DFT results

VTi2SiC4 (space group P3m1) | OFR2 | cell volume per atom: 11.9 A^3/atom
ordered ZnS0.25Se0.5Te0.25 (space group Pmm2) | MACE-MPA-0 (machine-learned potential) | compression modulus: 53 GPa